Computed values

In2Sb2Se3Te3 (P1, no. 1), two-dimensional structure, 2-layer stack by r2SCAN+D3(BJ) (remark: doubtful) -> work function φ 5.41 eV
CaInF6 (Fm-3m), (001) surface, 17.2 Å film by vdW-DF3-opt1 -> work function φ 9.84 eV
In2NiCa, (001) slab, ~8 Å thick, outermost In replaced by Sn by LDA -> work function φ 4.38 eV
SnPd2Pt2 (C2/m, no. 12), (001) face, 13.3 Å thin film by HSE06 -> work function φ 5.10 eV
In3AuCo (P3m1, no. 156), (11-20) face, 4.5 Å thin film by BEEF-vdW -> work function φ 4.36 eV
ZnPdMg3, (110) slab, approximately 9 Å thick, indexed in the unit cell of the ordered structure by r²SCAN -> work function φ 3.53 eV
Ta6Nb5 (C2/m), (100) surface, 5.9 Å film by r2SCAN+rVV10 -> work function φ 3.65 eV
Y3Ni (Pnma), (001) surface, 9.4 Å film by r²SCAN -> work function φ 3.39 eV
Cu3Ca (R-3m, no. 166), (11-20) face, 6.2 Å thin film by r²SCAN -> work function φ 3.92 eV
Mo2TaTi (P4mm, no. 99), (110) face, 8.9 Å thin film by r²SCAN -> work function φ 4.57 eV
FeScC2 (P4/nmm, no. 129), (100) face, 9.9 Å thin film by LDA (remark: doubtful) -> work function φ 4.10 eV
GaInAsSb (P4mm, no. 99), (110) face, 10.8 Å thin film by GGA-PBEsol -> work function φ 4.29 eV